Calculated properties

1. hydroxyl-terminated wurtzite ZnO(0001) with bridging OH at a surface density of 5.6 nm⁻², surface Zn atom (bonded to 4 O; 1.2 Å below the adsorbate-free surface's top heavy atom) beside intact adsorbed iPrOH, surface coverage 0.92 nm⁻²: PBEsol ΔSCF on r2SCAN+rVV10 geometries (remark: the slab has an unscreened polarization field; the slab's own field lowers the top's lines by roughly 0.2 eV against the substrate's; its calibration, in a metal, may not carry over; at best metastable, as a reacted form is lower; a bond of the surface opens) Zn 2p3/2 core-level binding energy (CLBE, from the surface's pre-adsorption vacuum level, aligned to one measured peak) 1024.19 eV